{"compound": "hcp Ru(11-20) roughened by 0.5 monolayer of its own atoms on random lattice sites", "system": "mean of 2 samples, 80 Å² surface cell", "method": "r2SCAN", "remark": "not checked against measurements", "fraction of reflected electrons that keep their in-plane wavevector": 0.46, "fraction of electrons reflected into another band": 0.55}
{"compound": "fcc Cu(111) with 12.4 O atoms per nm², deposited at random and annealed", "system": "mean of 2 samples, 89 Å² surface cell", "method": "r2SCAN", "remark": "not checked against measurements; some of the deposited atoms didn't stay", "fraction of reflected electrons that keep their in-plane wavevector": 0.32, "fraction of electrons reflected into another band": 0.00}